CuNiSc<sub>3</sub>Si (P2<sub>1</sub>/m), nonmagnetic calculation
functional: DFT-r2SCAN
mean atomic volume: 17.6 A^3/atom